formula; space group; functional; shear modulus [GPa]; Young's modulus [GPa]
La3Co2TlSn6; Cmmm; r²SCAN; 41; 104
2H-copper indium oxide; -; r2SCAN+U+rVV10; 38; 104